1. reaction Ir(acac)3* → Ir(CH$_{3}$C(O)CC(CH$_{3}$)O)(acac)2* + H* on Ir(111) precovered with 15.5 Zn per nm², 1.61 nm² cell, acac: acetylacetonate: harmonic transition-state theory on r2SCAN+rVV10//rev-vdW-DF2 (remark: the same calculation in rev-vdW-DF2 missed its lab check on clean surfaces' barriers; the barrier may be too high, as the path starts above the reactants' lowest state; may be too fast, as any rise to the separated fragments isn't counted) log₁₀ of the forward rate constant k$_{f}$ (s⁻¹) at 200 °C -11.2, log₁₀ of the forward rate constant k$_{f}$ (s⁻¹) at 300 °C -7.4, log₁₀ of the forward rate constant k$_{f}$ (s⁻¹) at 400 °C -4.7, reactive sticking coefficient at 300 °C (log10) -20.6
2. α-cristobalite SiO2(101) with 4.9 single silanols per nm², F atom (in a molecule with no bond to the surface; bonded to Br; accepting 2 H bonds from O; one of 2 alike) of intact adsorbed BrF3, coverage 0.61 per nm²: r2SCAN ΔSCF on r2SCAN+rVV10 geometries (remark: its lab check passed, but had no case like this) binding energy E$_{b}$ of the fluorine 1s level with respect to the vacuum level of the surface without adsorbates (calibrated to one measured line) 690.73 eV